Simulation summary

Task: estimate the ωB97M-V without VV10//ωB97X-D3(BJ) result for gaseous SiEt(OMe) (name: ethyl(methoxo)silicon) (remark: not checked against measurements).
Answer: mean electronic polarisability at zero frequency 11.4 Å3

Task: estimate the LDA result for Hf₀.₇₅Zr₀.₂₅O₂ with the monoclinic P21/c structure, Ba acceptors on 3.12% of the cation sublattice, O-site vacancies (1.56%) providing charge compensation (fully relaxed Hf₂₃Zr₈BaO₆₃ supercell, one special quasi-random structure) (remark: not checked against measurements).
Answer: theoretical energy band gap (counting any defect levels) 3.78 eV

Task: estimate the r2SCAN+rVV10 result for the band of the symmetric Si-C stretch of CH3 bonded to Si (mixed with the motion of the slab's own bonds; one mode per cell) at the reacting site before the step O-H* + O-SiMe2(NMe2)* → (O)2SiMe2* + HNMe2 (earlier: SiMe2(NMe2)2 binds at O-H and loses NMe2 as HNMe2) on amorphous SiO2 with 4.1 OH per nm² (1.5 nm² cell) (remark: one small patch, and a learned potential made the glass; less sure, as it couples to atoms that were held).
Answer: relative weight of the specified vibration in the band 33 %

Q: What does r2SCAN give for one impact of a neutral 6.8 eV Xe atom on Pt(111) without adsorbates (incidence angle 30° from the surface normal, impact parameters 1.53 and 1.72 Å to two top-layer Pt atoms, slab at 0 K, at peak force on the projectile) (remark: not checked against measurements; one trajectory, not a mean)?
A: The P.E. w.r.t. the resting slab and a non-interacting projectile is 2.96 eV.

Task: estimate the ωB97M-V//r2SCAN+rVV10 result for SiCl4 adsorbed on bare bixbyite Y2O3(111) (coverage 0.52 per nm², intact) (remark: not checked against measurements; at best metastable, as a reacted form is lower in r2SCAN+rVV10).
Answer: adsorption energy, defined as E(adsorbate/surface) − E(surface) − E(free adsorbate) -0.81 eV

Q: What does ωB97M-V/SMD//B3LYP-D4 give for the aqueous oxidation of the Si-Si bond of SiH2(SiH3)-SiH3 (a cluster model of silicon) by H2O2 with F⁻ (stepwise oxidation mechanism, with 3 additional explicit waters, etchant as a preformed complex at 1 M) (remark: this method missed its lab check; the change with temperature is unreliable)?
A: The ΔG‡(80 °C, largest rise from reactants or any earlier minimum) is 114.8 kJ mol⁻¹ and the lg(k/s⁻¹) per bond from Eyring theory at 80 °C and c(preassociated etchant) = 1 mol/L is -4.1.

Task: estimate the r2SCAN+rVV10 result for the reaction PH2C(CH3)3(g) → PHC(CH3)3* + H* (dissociative adsorption) at the two atoms of one dimer (bare Si and bare Si) on otherwise Cl-terminated Si(001)-(2×1) (surface supercell of 2.36 nm²).
Answer: transition-state interatomic distance of the P–Si bond made in the reaction 2.31 Å, transition-state interatomic distance of the H–Si bond made in the reaction 1.96 Å, TS bond length of the P–H bond that is cleaved 1.60 Å and lower limit of the transition-state imaginary frequency 821 cm-1

Task: estimate the PBEsol result for Cl substituting on the Mo site at the (211) twin interface in C11b-type MoSi₂ (1 solute atom per 0.85 nm²) (remark: not checked against measurements).
Answer: change in ideal work of separation per segregant atom, Rice-Wang thermodynamic model, segregant at its most favourable site on either fracture surface (negative if embrittling) -4.70 eV

Q: What does rev-vdW-DF2 give for O2 on P's site in free-standing monolayer phosphorene (remark: not checked against measurements)?
A: The formation energy when neutral (from O2 gas and black P) is -3.60 eV and the formation energy when neutral (with P from the monolayer itself and the rest from the elements) is -3.50 eV.

Task: estimate the ωB97M-V//r2SCAN+rVV10 result for the reaction aniline → aniline* (which only swaps a proton with the surface) on a-HfO₂ slab with 6.7 surface OH per nm² (supercell area of 1.19 nm²) (remark: not checked against measurements; one patch of a glass that a learned potential made; other bonds change too; the step only swaps a proton, and leaves the molecule whole).
Answer: reaction energy from the separated reactants to the adsorbed products -1.47 eV

Q: What does PBEsol on r2SCAN geometries give for Y_W in a-WN (avg. over sites) (remark: not checked against measurements; a learned potential made the glass; sites were chosen for an easy hop of the host's atom)?
A: The attractive interaction energy with a neighbouring W vacancy (negative if repulsive) is 0.24 eV.

Task: estimate the B2GP-PLYP-D3(BJ)//ωB97X-D3(BJ) result for the dissociative attachment process e + CF₃CH₂OH → H⁻ + CF₃CHOH in the gas phase (parent molecule: 2,2,2-trifluoroethanol) (remark: not checked against measurements).
Answer: Eth (thermochemical, 0 K) 3.48 eV